Crystal, System, Theory, Remark, "ΔE_B(O 1s, initial state) with respect to the pristine-film O average [eV]", Initial-state O 1s core-level binding energy shift relative to the same atom in the defect-free structure [eV]
amorphous Ga-Zn-O with Ga:Zn = 1:1, "O atom (neighbours Zn at 1.89 Å (which has 3 O), Zn at 1.91 Å (3 O), Zn at 1.95 Å (4 O), Zn at 2.13 Å (4 O); 2.73 Å from the defect) at an O vacancy (charge +2; the missing O was bonded to 1 Ga and 2 Zn; nearest metals Ga at 2.3 Å, Zn at 2.4 Å, Zn at 2.9 Å, Ga at 2.9 Å and Ga at 3.1 Å)", r²SCAN, "not checked against measurements; a learned potential made the glass; without the cell's charged background, about 0.2 eV higher per unit of positive charge; with the core hole its sign may differ", 0.35, 0.67
a-In–Ga–Zn–O with cation ratio In:Ga:Zn = 2:1:3, "O atom (bonded to 1 In, 1 Ga and 2 Zn; to 1 In and 2 Zn without the defect; 2.61 Å from the defect) at interstitial H (charge -1; as H on metal; nearest metals Zn at 1.6 Å, Zn at 1.7 Å, Ga at 2.5 Å, Zn at 2.5 Å and Ga at 3.0 Å)", r²SCAN, "not checked against measurements; a learned potential made the glass; usually not the lowest form at this charge; without the cell's charged background, about 0.2 eV higher per unit of positive charge; with the core hole its sign may differ", -0.32, 0.21
amorphous In-Ga-Zn oxide (In:Ga:Zn = 3:2:1), "O atom (bonded to 1 In, 1 Ga and 1 Zn; 2.79 Å from the defect) at an O vacancy (charge 0; the missing O was bonded to 1 Ga and 3 Zn; nearest metals Zn at 1.6 Å, Ga at 1.7 Å, Zn at 2.3 Å, Zn at 2.5 Å and In at 3.2 Å)", r²SCAN, not checked against measurements; a learned potential made the glass; with the core hole its sign may differ, 0.00, 0.10
amorphous In-Zn-O with In:Zn = 1:2, "O atom (bonded to 1 In and 3 Zn; 4.00 Å from the defect) at an O vacancy with one H 4.2 Å away (charge -1; as H on metal; the missing O was bonded to 2 In and 2 Zn; the metals nearest to the vacant site are In at 1.6 Å, Zn at 2.0 Å, Zn at 2.5 Å, In at 3.1 Å and Zn at 3.3 Å)", r²SCAN, "not checked against measurements; a learned potential made the glass; it may ionize in a larger cell; metals trap two of the electrons, and in HSE06 such forms are almost never as stable as charge +1; without the cell's charged background, about 0.2 eV higher per unit of positive charge; with the core hole its sign may differ", 0.01, 0.14
amorphous Ga-Zn oxide (Ga:Zn = 1:2), "O atom (neighbours Zn at 1.87 Å (which has 4 O), Zn at 1.88 Å (4 O), Zn at 1.93 Å (4 O); 2.84 Å from the defect) at an O vacancy with one H 3.9 Å away (charge -1; as H on metal; the missing O was bonded to 4 Zn; the metals nearest to the vacant site are Zn at 1.6 Å, Zn at 1.8 Å, Zn at 1.9 Å, Zn at 2.1 Å and Zn at 2.9 Å)", r²SCAN, "not checked against measurements; a learned potential made the glass; it may ionize in a larger cell; metals trap two of the electrons, and in HSE06 such forms are almost never as stable as charge +1; without the cell's charged background, about 0.2 eV higher per unit of positive charge; with the core hole its sign may differ", -0.78, -0.95